Calculated properties

Q: What does HISS give for O vacancy with added S near the amorphous HfO2/amorphous SiO2 interface (0.3 Å into the amorphous HfO2 from interface 1) (remark: one site in one model; a metastable level in HSE06; includes a wider rearrangement of the stack; an unsure charge correction; the same calculation in HSE06 missed its lab check)?
A: The (+3/+2) charge transition level above the VBM of amorphous HfO2 is 1.54 eV.

Q: What does HSE06 + transition-state theory with r2SCAN prefactors give for H interstitial in amorphous In-Ge-O (In:Ge = 5:1) (155-atom sample no. 2) (remark: a learned potential made the glass; the activation energy is too high, to judge by measurements on In-Ga-Zn oxides; corrected for the glass's own relaxation)?
A: The log10 D (cm²/s) at 100 °C, q = +1 is -19.7, the log10 D (cm²/s) at 200 °C, q = +1 is -15.9, the log10 D (cm²/s) at 300 °C, q = +1 is -13.5 and the log10 D (cm²/s) at 400 °C, q = +1 is -11.8.

Q: What does HSE06 give for a Si–Mg defect pair (SiZr–MgZr) in monoclinic ZrO2 (No. 14) (charge -1, spin 1/2, about C1 symmetry, nucleus: O with 1 Si at 1.60 Å, 1 Zr at 2.10 Å and 1 Mg at 2.18 Å, 2.7 Å from the atom with the most spin) (remark: this charge is never the stable one)?
A: The site-projected net spin of p character (PAW sphere) is 0.024 electrons.

Q: What does PBEsol ΔSCF on HSE06 geometries give for an O atom (bonded to 1 Ga at 1.87 Å and 2 In at 2.07 to 2.22 Å; 3.4 Å from the defect's centre; 3.1 Å into the amorphous In3GaZn2O8 from the interface) at an O vacancy with added 2 H (charge +2; 1.3 Å into the amorphous In3GaZn2O8 from the interface) in a stack of amorphous HfO2 on an amorphous In3GaZn2O8 substrate (remark: atoms' shifts narrowly missed their lab check; one small model of the interface)?
A: The O 1s CLS vs. the same atom with the defect absent is 0.35 eV, the initial-state O 1s binding energy shift relative to the same atom in the defect-free structure is 0.44 eV and the final-state contribution to the O 1s core-level shift relative to the same atom without the defect is -0.09 eV.

Q: What does binary-encounter-Bethe (BEB) theory on G0W0 levels//ωB97X-D3(BJ) give for gaseous MoCl2(OEt) (name: dichloro(ethoxo)molybdenum) (remark: not checked against measurements)?
A: The total electron ionization cross section at 70 eV is 19.6 Å², the total electron ionization cross section at 100 eV is 19.0 Å², the total electron ionization cross section at 200 eV is 15.1 Å², the total electron ionization cross section at 500 eV is 8.86 Å² and the total electron ionization cross section at 1000 eV is 5.37 Å².

Task: estimate the binary-encounter-Bethe (BEB) theory on G0W0 levels//ωB97X-D3(BJ) result for gaseous Hf(NMe2)2(OH)2 (name: bis(dimethylamido)dihydroxohafnium) (remark: not checked against measurements).
Answer: total electron ionization cross section at 50 eV 25.0 Å², total electron ionization cross section at 70 eV 26.6 Å², total electron ionization cross section at 100 eV 26.1 Å², total electron ionization cross section at 200 eV 20.9 Å², total electron ionization cross section at 500 eV 12.4 Å² and total electron ionization cross section at 1000 eV 7.54 Å²

Q: What does r2SCAN on r2SCAN+rVV10 geometries give for a Hf atom (in C6H18HfN3; bonded to 3 N, and to 2 N of the surface) of the adsorbed product of the step N-H* + Hf(NMe2)4 → N-Hf(NMe2)3* + HNMe2 on GaN(10-10), with one NH2 on each top Ga and one H on each top N (coverage 1.01 per nm²) (remark: the product may have lower forms)?
A: The ground-state q_Bader(Hf) is 2.39 e, the Hf Bader charge (core-hole state, incl. hole charge) is 2.40 e and the gain in QTAIM electron population of the adsorbate due to the core hole (exaggerates the charge transfer) is 0.32.

Task: estimate the DD-PBE0 on HSE06 geometries result for a vacancy–Hf defect pair (VAl–HfAl) in sapphire (Al2O3) (charge -3, spin 1/2, about C1 symmetry, nucleus: Al with 6 O at 1.81 to 2.03 Å, 3.57 Å from the atom with the most spin).
Answer: ∫(ρ↑ − ρ↓) dV over the atom's Voronoi cell 0.004 electrons

Task: estimate the optB86b-vdW result for a vertical stack of GaSe-type monolayer AlS (top) and polar monolayer α-In2Se3 (bottom) (2×2 on √3×√3 cells, rotated by 30°, the polar layer strained to fit, the polar layer's dipole towards GaSe-type AlS, which lies on its fourfold side) (remark: not checked against measurements; sensitive to the choice of valence shells).
Answer: interlayer adhesion energy 15.74 meV Å⁻² and d_int (distance between the layers' facing atomic planes) 3.400 angstrom

Task: estimate the harmonic transition-state theory on r2SCAN+rVV10//rev-vdW-DF2 result for the reaction SiH2I2* → SiHI2* + H* on Si-terminated tetragonal MoSi2(112) precovered with 3.6 (Cp) per nm² (1.65 nm² cell) (remark: the same calculation in rev-vdW-DF2 missed its lab check on clean surfaces' barriers; the layer rearranges into a higher form than its reference, and a lower one may exist; the search may have missed a lower arrangement of the layer; the barrier may be too low, as DFT didn't follow the whole path).
Answer: log10 of the rate constant of the forward reaction in s⁻¹ at 200 °C -2.3, log10 of the rate constant of the forward reaction in s⁻¹ at 300 °C 0.2, log10 of the rate constant of the forward reaction in s⁻¹ at 400 °C 2.0, common logarithm of the rate constant of the back reaction in s⁻¹ per site, at 300 °C and unit coverages 1.4 and log10 of the unblocked reaction probability per gas-surface encounter at 300 °C (no blocking by the layer) -13.1

Q: What does r2SCAN+rVV10 give for HfO2:(Ca,Mo) in the polar Pca2₁ phase, on 3.12% and 3.12% of cation sites respectively (stress-free, one quasi-random Hf30CaMoO64 cell, uniform polarization reversal through the tetragonal structure)?
A: The average anion displacement relative to the cations is 0.568 angstrom and the path-averaged dynamical charge of the anion is -1.95 e.

Q: What does TASK on r2SCAN+rVV10 geometries give for 2H-stacked WS2 (P63/mmc) in which technetium substitutes for 4.17% of the tungsten atoms (impurity density 7.7×10²⁰ cm⁻³) (bulk layered crystal, periodic array of neutral dopants, at the undoped r2SCAN+rVV10 lattice, site symmetry mm2, no spin-orbit coupling) (remark: not checked against measurements; another form is close in energy, and other methods may prefer it)?
A: The mean energy of the lowest Tc d resonance in the minority spin channel of the conduction band relative to the VBM is 1.51 eV, the bottom of the lowest minority-spin Tc d level in the conduction band, above the valence band edge is 1.13 eV, the E_top(lowest minority-spin Tc d, CB) − E_VBM is 1.73 eV, the filling of the lowest minority-spin Tc d level in the conduction band is 0.0 % and the Tc character of the lowest minority spin Tc d-derived conduction-band level is 33 %.

Task: estimate the r2SCAN+rVV10 result for a surface Si atom (bonded to O and 2 C, and to O of the adsorbate; 1.3 Å below the adsorbate-free surface's top heavy atom) beside reacted O2 (turned into CH3O2 (with CH3 from the slab, on Si)) on TMS-silylated amorphous SiO2 with 2.1 O-SiMe3 and 2.1 OH per nm² (coverage 0.69 per nm²) (remark: one small patch, and a learned potential made the glass; the surface is metastable, as it has a lower form; other products may be lower).
Answer: Si–O bond length 1.64 angstrom, shortest Si-C bond distance 1.84 angstrom, largest bonded Si–C distance 1.85 angstrom and interatomic distance of the Si-O bond (substrate to adsorbate) 1.68 angstrom

Q: What does LDA give for wurtzite ZnO containing 16.7 at.% calcium relative to total cations (stress-free, one quasi-random Zn40Ca8O48 cell, lowest unconstrained path found for polarization reversal in 48 formula units) (remark: not checked against measurements)?
A: The polarisation switching barrier is 49.3 meV per formula unit.

Q: What does PBEsol with a finer k-mesh on r2SCAN+rVV10 geometries give for a shorted capacitor of polar (Pca21) Hf0.5Zr0.5O2 (001) between RuAl(110) electrodes (8 cation planes thick, ordered alloy, CsCl-type RuAl strained to fit the film, abrupt single-domain model, polarization counted from cubic fluorite, with 1/2 O removed and 1/2 F added for each outermost cation at its top interface, polarized away from the top interface) (remark: not checked against measurements; includes any change in the interface's reconstruction)?
A: The energy change from the stoichiometric interface (relative to O2 and F2 at 0 K, uncorrected) is 0.29 eV per O replaced.

Task: estimate the PBEsol result for the band of the bend of OH bonded to Ga and In (one mode per cell) at the reacting site after the step O-H* + O-HfCl3* → (O)2HfCl2* + HCl (earlier: HfCl4 binds at O-H and loses Cl as HCl) on amorphous InGaZnO4 with 6.9 OH per nm² (1.2 nm² cell) (remark: not checked against measurements; one small patch, and a learned potential made the glass; the product may have lower forms).
Answer: IR intensity per cell with the field normal to the surface 24 km/mol

Q: What does HSE06 give for a N–N defect pair (NO–NO) in ZrSiO4 (No. 141) (charge +1, spin 1/2, about C1 symmetry, nucleus: Zr with 7 O at 2.10 to 2.29 Å and 1 N at 2.43 Å, 3.3 Å from the atom with the most spin) (remark: a lower, rearranged state exists)?
A: The ⁹¹Zr quadrupole coupling constant CQ is -30.1 MHz, the asymmetry parameter η is 0.75, the ∫(ρ↑ − ρ↓) dV over the atom's Voronoi cell is 0.031 electrons, the s-projected spin magnetization within the atom's PAW sphere is 0.005 electrons, the site-projected net spin of p character (PAW sphere) is 0.003 electrons and the atomic d spin population ρd (PAW sphere) is 0.016 electrons.

Q: What does harmonic transition-state theory on optB88-vdW//rev-vdW-DF2 give for H2O2* → OOH* + H* on Rh(111) already carrying 3.0 × 10¹⁴ PF3/cm² (1.01 nm² cell) (remark: the same calculation in rev-vdW-DF2 missed its lab check on clean surfaces' barriers; an adsorbed state may be short-lived; only an estimate, as no saddle converged; further bonds break past the saddle)?
A: The common logarithm of the rate constant of the back reaction in s⁻¹ per site, at 300 °C and unit coverages is 6.4.

Q: What does ωB97M-V//r2SCAN+rVV10 with a CCSD(T) cluster correction give for the reaction N-Zr(NEtMe)3* + NH3 → N-Zr(NH2)(NEtMe)2* + HNEtMe (co-reactant's ligand exchange; following N-H* + Zr(NEtMe)4 → N-Zr(NEtMe)3* + HNEtMe; the grafted Zr is bonded to one NH and one NH2 of the surface) on β-Si3N4(0001) with 6.0 NH2 and 6.0 NH per nm² (1.50 nm² cell) (remark: not checked against measurements)?
A: The adsorption energy before reaction (negative if bound) is -0.61 eV, the energy of the separated products relative to the separated reactants is 0.36 eV, the reaction energy ΔE, separated reactants → adsorbed products (before desorption) is 0.06 eV and the E_des of the gaseous product is 0.30 eV.

Task: estimate the PBEsol on r2SCAN+rVV10 geometries result for an unsupported 6-cation-layer (011) slab cleaved from ferroelectric o-HfO2 (Pca21) (polar axis c, with 1 × (OH⁻ added on the positive face and H⁺ added on the negative face) per 37 Å² cell) (remark: not checked against measurements; the bare film is only metastable).
Answer: reaction energy relative to the bare film per pair of charges added to the surfaces, with uptake of H2O (negative if favorable) -3.194 eV

Task: estimate the r2SCAN+rVV10 result for a C atom (bonded to H, 2 C and Zr; one of 5 alike) of intact adsorbed ZrCp(NMe2)3 on pristine aluminum (111) substrate (coverage 0.91 per nm²) (remark: partly dissociated, with a bond stretched by over 18%).
Answer: C–H bond length 1.08 angstrom, smallest bond length d(C–C) 1.41 angstrom, d_max(C–C) 1.42 angstrom, C–Zr bond length 2.51 angstrom and height above the topmost non-hydrogen atom of the adsorbate-free surface 3.8 angstrom

Q: What does PBEsol give for an ordered alloy with Nb on 1 of 16 Mo sites in Mo (Im-3m) (neutral Mo15Nb cell of symmetry Pm-3m, in tension along [100], other stresses relaxed) (remark: not checked against measurements; earlier instabilities weren't tested)?
A: The ideal tensile strength (first maximum of the true stress) is 29.9 GPa and the engineering strain corresponding to the ideal tensile strength is 12.5 %.

Q: What does ωB97X-D3(BJ) give for gaseous ScPhCl2⁺ (doublet, rearranged, cation of: dichloro(phenyl)scandium)?
A: The minimum internuclear distance r_min(Sc–C) is 2.583 angstrom and the minimum internuclear distance r_min(Sc–Cl) is 2.232 angstrom.

Task: estimate the ωB97M-V//ωB97X-D3(BJ) result for the gas-phase dissociation SeMe(NiPr2)⁺ → Se(NiPr2) + CH3⁺ (remark: not checked against measurements; the ion is at best metastable).
Answer: dissociation energy at 0 K 4.85 eV